Simulation summary

glassy Ge19Te42S39 | r²SCAN+rVV10 (remark: a learned potential made the glass; the alloy has partly unmixed; this method failed its lab check; its conductivities tend to be low) | AF thermal conductivity at 600 K: 0.149 W m⁻¹ K⁻¹
glassy Ge15As29Te10S46 | r²SCAN+rVV10 (remark: a learned potential made the glass; this method failed its lab check; its conductivities tend to be low) | AF thermal conductivity at 600 K: 0.170 W m⁻¹ K⁻¹
amorphous Sn52Ga27In11Zn10 oxide | r²SCAN+rVV10 (remark: a learned potential made the glass; this method failed its lab check; its conductivities tend to be low) | AF thermal conductivity at 600 K: 0.932 W m⁻¹ K⁻¹
glassy 72.6SnO2·19Ga2O3·8.3ZnO | r²SCAN+rVV10 (remark: a learned potential made the glass; this method failed its lab check; its conductivities tend to be low) | AF thermal conductivity at 100 K: 0.448 W m⁻¹ K⁻¹ | AF thermal conductivity at 150 K: 0.606 W m⁻¹ K⁻¹ | AF thermal conductivity at 200 K: 0.716 W m⁻¹ K⁻¹ | AF thermal conductivity at 250 K: 0.794 W m⁻¹ K⁻¹ | AF thermal conductivity at 400 K: 0.918 W m⁻¹ K⁻¹ | AF thermal conductivity at 500 K: 0.955 W m⁻¹ K⁻¹
glassy Ge32Se43S25 | r²SCAN+rVV10 (remark: a learned potential made the glass; this method failed its lab check; its conductivities tend to be low) | AF thermal conductivity at 100 K: 0.132 W m⁻¹ K⁻¹ | AF thermal conductivity at 150 K: 0.143 W m⁻¹ K⁻¹ | AF thermal conductivity at 200 K: 0.149 W m⁻¹ K⁻¹ | AF thermal conductivity at 250 K: 0.152 W m⁻¹ K⁻¹ | AF thermal conductivity at 400 K: 0.155 W m⁻¹ K⁻¹ | AF thermal conductivity at 500 K: 0.156 W m⁻¹ K⁻¹
glassy Si5C95 (density 2.289 g/cm³) | r²SCAN+rVV10 (remark: a learned potential made the glass; this method failed its lab check; its conductivities tend to be low) | AF thermal conductivity at 600 K: 2.41 W m⁻¹ K⁻¹
glassy (SnO2)0.726(In2O3)0.117(ZnO)0.156 | r²SCAN+rVV10 (remark: a learned potential made the glass; this method failed its lab check; its conductivities tend to be low) | AF thermal conductivity at 600 K: 0.905 W m⁻¹ K⁻¹
amorphous Si71Na19Al10 oxide | r²SCAN+rVV10 (remark: a learned potential made the glass; the cells have voids; this method failed its lab check; its conductivities tend to be low) | AF thermal conductivity at 600 K: 0.990 W m⁻¹ K⁻¹